First-principles data

[AM05] W2CoNiSi2 in R-3m (remark: doubtful: it includes the strain energy of another functional's geometry): ΔEf = 0.13 eV/atom
[PET-OMAD-S+D3(BJ) (machine-learned potential)] GaAl5P4N2 in Cm: incompressibility = 107 GPa
[HSE06+D3] C2HCl5 in Pnma, P = 2 GPa: average volume per atom = 19.1 Å³/atom
[r2SCAN] Sc3GaAl2N6 in Cm: hole effective mass (harmonic mean over directions) = 0.628 m0
[MACE-MPA-0 (machine-learned potential)] CsHgNO3Cl2 in P63/mmc, (10-10) biaxial strain, ε = -0.5%: average volume per atom = 23.3 Å³/atom
[r2SCAN] LiCoC4O4 in I-4m2: hole effective mass (harmonic mean over directions) = 2.618 m0
[HSEsol] Lu3NbO7 in Pnma: incompressibility = 155 GPa
[r2SCAN] Ba3SrTa2O9 in P63/m (remark: doubtful): hole effective mass (harmonic mean over directions) = 4.650 m0
[rSCAN] Ti2ZnGa in P4/mmm, (001) biaxial strain, ε = +3.6%: average volume per atom = 15.6 Å³/atom
[r2SCAN] SnGe2SeTe2 in P-3m1, (11-20) biaxial strain, ε = +1%: density of states N(E) averaged over approximately EF ± 0.2 eV = 0.023 states/eV per atom, energy difference ΔE with respect to the unstrained lattice = 1.697 meV per atom, mean in-plane normal stress in the tension-positive convention = 1.081 GPa
[PBEsol] MnAu2Sn in Fm-3m: average volume per atom = 17.9 Å³/atom
[PBEsol] In7N2PAs4 in Imm2, P = 4.5 GPa: average volume per atom = 22.3 Å³/atom